Calculated properties

## InGaP2(001) with a Ti5Sn3 overlayer
r²SCAN with HSE06 band edges results
remark: this method failed its lab check
Φ_Bn: 0.90 eV
Φ_Bp: 0.83 eV

## P63/mmc Cr2AlC(0001) on Pnma Ca2Ge(011)
r²SCAN+rVV10 with HSE06 band edges results
remark: this method failed a lab check: a barrier's change between two metals on one substrate
Φ_Bn: 0.69 eV
Φ_Bp: 0.00 eV